First-principles data

cubic aluminum phosphide by GW (G0W0@r2SCAN) => calculated E$_g$ 2.65 eV; vs lab value: band gap 2.45 eV (300 K, indirect)